DFT results

Formula  Symmetry  System  Functional  Lattice constant a [Å]  Lattice parameter b [Å]  Length of lattice vector c [Å]  ρ [g/cm3]  Average nearest-neighbor distance ⟨d$_{NN}$⟩ [Å]  d$_{min}$(O–first shell) [Å]
NbSrNO$_2$  No. 46  external pressure of 10 GPa  HSE06  7.884  5.633  5.652  5.994  2.025  1.953